Calculated properties

We ran r2SCAN on Ba2PtGe (P21/m) and found that its Drude plasma energy ħΩ_p is 1.06 eV, its rms Fermi velocity ⟨v_F²⟩^(1/2) is 2.61 ×10⁵ m/s, its ρλ is 133 ×10⁻¹⁶ Ω m², its plasma frequency along the direction where it is lowest is 0.61 eV, its max. plasma freq. is 1.54 eV and its resistivity × MFP along the best axis is 69.2 ×10⁻¹⁶ Ω m².

When ZnPt₉Mn₂ (No. 123) is calculated with r2SCAN, the ρλ product along the least favorable axis is 11.5 ×10⁻¹⁶ Ω m² and the current spin polarization is -4 %.